DFT results

| Compound | Space group | Functional | Result |
|---|---|---|---|
| ZrFeSi | Pnma | DFT-r2SCAN | nearest neighbours (Fe–Si) 2.41 Å; nearest neighbours (Zr–Si) 2.71 Å |
| double perovskite Sr2NiReO6 | - | DFT-r2SCAN | nearest neighbours (Re–O) 1.90 Å; nearest neighbours (Ni–O) 2.03 Å; nearest neighbours (Sr–O) 2.61 Å |